Calculated properties

- S impurity in the Σ5 (001) twist GB of fcc Cu, one solute atom per 0.64 nm²: RPBE (remark: only its sign in r2SCAN was checked against measurements) change in ideal work of separation per segregant atom, Rice-Wang thermodynamic model, segregant at its most favourable site on either fracture surface (negative if embrittling) -1.93 eV
- indium at the Σ9 (114)[11̄0] symmetric tilt grain boundary in bcc molybdenum, one solute atom per 0.84 nm²: r2SCAN (remark: only its sign was checked against measurements) Rice-Wang change in work of separation per solute atom, solute left in its as-cleaved position (negative if embrittling) -1.06 eV, solute-induced change in work of separation, without solute migration to a more stable surface site -0.20 J m⁻²
- B at the (112̄1)[11̄00] symmetric tilt grain boundary of hcp Ru, one solute atom per 0.84 nm²: PBEsol (remark: only its sign in r2SCAN was checked against measurements) change in ideal work of separation per segregant atom, Rice-Wang thermodynamic model, segregant at its most favourable site on either fracture surface (negative if embrittling) -1.65 eV